- NiSr₄O₆ (R3̄c, no. 167): PBEsol calculated widest gap near the Fermi level 1.075 eV, calculated gap between filled and empty levels 1.075 eV
- PdCs₂S₂ (Cmc2₁, no. 36), Pt replacing Pd, 25% Pt-doped: r2SCAN+SOC calculated widest gap near the Fermi level 1.090 eV, calculated gap between filled and empty levels 1.090 eV
- Y₂MgO₄ (Imma, no. 74), neutral Y antisite on the Mg site, 28 atoms per supercell: r2SCAN calculated widest gap near the Fermi level 4.270 eV, calculated gap between filled and empty levels 0.000 eV
- ZrMg₆O₈ (Fm3̄m, no. 225), P replacing O (5-fold site), 1 of 32 replaced: DD-r2SCANH (remark: doubtful) calculated widest gap near the Fermi level 3.491 eV